Simulation summary

(001)-oriented orthorhombic TiWSi surface [#62], d_slab = 8.0 Å | r²SCAN | N(E) within ~0.2 eV of E_F: 0.572 states/eV per atom
tetragonal WCo2Ni [#119] | PBEsol | N(E) within ~0.2 eV of E_F: 1.109 states/eV per atom | mean carrier speed at the Fermi energy: 1.882 10⁵ m/s | DOS spin polarization near E_F: -43.57 % | arithmetic mean of the Voigt and Reuss shear moduli: 133.9 GPa | modulus of elasticity (Hill average): 347.7 GPa | c11: 400.4 GPa
(11-20)-oriented hexagonal LiBC surface [#194], d_slab = 4.1 Å | PBEsol | surface energy γ: 3.20 J/m^2
alpha-TiAu, As replacing Au, substitution level 1/16 | r²SCAN | N(E) within ~0.4 eV of E_F: 0.544 states/eV per atom
tetragonal PtAu2Zn [#99] | LDA (remark: doubtful: it includes the strain energy of another functional's geometry) | ΔH_f: -0.20 eV/atom
monoclinic Sr5Zn6 [#12], Mg replacing Zn (site 3 of 3), substitution level 1/18 | vdW-DF-cx (remark: doubtful: it includes the strain energy of another functional's geometry) | substitutional energy: 0.50 eV
Mg2YPd5 [I4/mmm], Cd substituting for Mg, 1 in 8 | PBEsol | substitutional energy: 0.54 eV
(110)-oriented tetragonal Rh4Al surface [#87], d_slab = 16.9 Å | HSE06 (remark: doubtful: it includes the strain energy of another functional's geometry) | surface energy γ: 2.52 J/m^2
hexagonal Ti5Ge3 [#193], Ta replacing Ge, substitution level 1/12 | r²SCAN | N(E) within ~0.4 eV of E_F: 0.753 states/eV per atom
tetragonal Mg5Au3 [#140] | PBEsol | N(E) within ~0.4 eV of E_F: 0.270 states/eV per atom
triclinic AgNiSO4F [#2], neutral vacancy on the F sublattice, periodic cell with 32 atoms | PBEsol | theoretical energy of the lowest unoccupied state relative to the highest occupied state: 0.000 eV
Cs3TcO4 [I-42m] | PBEsol | ΔH_f: -1.62 eV/atom
Ba2Au4Ga3Sn [P-4m2] | HISS | N(E) within ~0.4 eV of E_F: 0.384 states/eV per atom
Sr6N2BiSb [Fm-3m] | PBEsol | ΔH_f: -0.98 eV/atom
tetragonal Cs2NiBr5 [#107] | PBEsol (remark: doubtful: the gap is so narrow that the bands may be inverted) | electron band mass: 1.27 m₀
(100)-oriented orthorhombic Sr2Pd2Ga surface [#43], d_slab = 5.1 Å | PBEsol | electron work function: 2.86 eV